Simulation summary

Compound & Symmetry & Method & Bulk elastic modulus [GPa] \\
\hline
CaNiVO(PO4)2 & Pnma & r²SCAN+U & 94 \\
MgPd2Ga & Fm-3m & r2SCAN meta-GGA & 135 \\